Computed values

| Compound | Space group | Theory | Formation energy [eV/atom] |
|---|---|---|---|
| Rb2SnClI5 | I4mm | DFT (PBEsol) | -1.16 |